Simulation summary

DFT-r2SCAN run on CaCu3S3 in R-3 finished: magnetization M = 0.00 μ_B/atom